First-principles data

Q: What does rev-vdW-DF2//r2SCAN+rVV10 give for GaMe3 adsorbed on bare α-Al2O3(0001) (coverage 0.73 per nm², reacted: split into GaCH3 (on O) and 2 × CH3 (on Al), 2 Ga-C bonds opened) (remark: not checked against measurements; other products may be lower)?
A: The energy of reactive adsorption from the gas phase, negative for exothermic adsorption is -2.70 eV.